As measured, unstrained GaAs0.5Sb0.5 (alloy, F-43m) has a band gap of 0.81 eV. We ran SCAN on ordered GaAs0.5Sb0.5 [P-4m2, no. 115] (biaxially strained by +1.5% in the (001) plane) (remark: doubtful: the gap is so narrow that the bands may be crossed or inverted) and found that its theoretical E_gap is 0.05 eV.
We ran LDA on In4Al3P6As [Cm] (on the lattice of In4Al3P6Sb) and found that its theoretical Eg (direct) is 1.093 eV.
When SnPbBi2O6 [R-3, no. 148] is calculated with HSE06, the theoretical E_gap is 2.62 eV.
We ran PBEsol on NbSiP [P4/nmm, no. 129] (+1.5% [001]/[110] shear strain) and found that its electronic DOS in a window of about ±0.2 eV centered on the Fermi energy is 0.210 states/eV per atom, its E_strain is 0.112 meV/atom and its tangential stress is 0.479 GPa.
We ran MACE-MPA-0 (machine-learned potential) on In2LuRbI6 [R3, no. 146] and found that its average volume per atom is 50.1 Å3/atom.
We ran HSE06 on TiTlAuAg2Se4 [P-42m, no. 111] (keeping the Ag2AuTlTiS4 lattice) and found that its theoretical E_gap is 1.87 eV.
When face-centered cubic iridium is calculated with HSE06, the electronic DOS in a window of about ±0.2 eV centered on the Fermi energy is 0.721 states/eV per atom and the avg. Fermi velocity vF is 9.561 10⁵ m/s.
When PtNb2 [I4/mcm, no. 140] is calculated with PBEsol, the electronic DOS in a window of about ±0.2 eV centered on the Fermi energy is 0.951 states/eV per atom, the shear modulus (VRH average) is 89.88 GPa, the Hill-averaged Young's modulus is 238.3 GPa, the elastic constant C11 is 332.9 GPa, the elastic constant C12 is 194.9 GPa and the elastic constant C13 is 136.0 GPa.